DFT results

Crystal & Symmetry & Theory & ρλ figure of merit along the worst transport axis [×10⁻¹⁶ Ω m²] \\
\hline
tetragonal Ba2MgGa4Al3 & P-4m2 & DFT-r2SCAN & 51.1 \\